{"formula": "Sr2Au2NiO2Se2", "sg": "I4/mmm", "case": "on the lattice of Sr2Ag2NiO2Se2", "xc": "AM05", "net magnetic moment μ [μ_B/atom]": 0.04}
{"formula": "orthorhombic MnFeCo6B4", "sg": "Amm2, no. 38", "xc": "rev-vdW-DF2", "net magnetic moment μ [μ_B/atom]": 0.87}
{"formula": "trigonal VPtS3Te", "sg": "P3m1, no. 156", "xc": "SCAN", "net magnetic moment μ [μ_B/atom]": 0.22}
{"formula": "orthorhombic VPd2Au", "sg": "Fmmm, no. 69", "xc": "WC", "net magnetic moment μ [μ_B/atom]": 0.00}
{"formula": "cubic CmNi2", "sg": "Fd-3m, no. 227", "xc": "HSEsol", "net magnetic moment μ [μ_B/atom]": 0.00}
{"formula": "trigonal Mn2RuC6As6", "sg": "P-31m, no. 162", "xc": "r²SCAN", "net magnetic moment μ [μ_B/atom]": 0.67}
{"formula": "CaFeO4", "sg": "I-4", "case": "on the lattice of CaRuO4", "xc": "GGA-PBEsol", "net magnetic moment μ [μ_B/atom]": 0.00}
{"formula": "rhombohedral CoPdNi2", "sg": "R3m, no. 160", "case": "biaxially strained by +2.4% in the (0001) plane", "xc": "DFT-LDA", "net magnetic moment μ [μ_B/atom]": 0.84}